Computed values

Calculations on Ba3TiNb2O9 (P-3m1) with r2SCAN+U yield an rms thermal displacement of O atoms parallel to c at 298 K of 0.075 angstrom and an O RMS displacement ⊥ c at 298 K of 0.075 angstrom.
Calculations on In2Te2Se (Cc) with r2SCAN+rVV10 yield a u_rms(In) along a at 298 K of 0.132 angstrom, an rms displacement of In along the b axis at 298 K of 0.137 angstrom, an rms thermal displacement of In atoms parallel to c at 298 K of 0.134 angstrom, a u_rms(Te) along a at 298 K of 0.125 angstrom, an rms displacement of Te along the b axis at 298 K of 0.129 angstrom and an rms thermal displacement of Te atoms parallel to c at 298 K of 0.127 angstrom.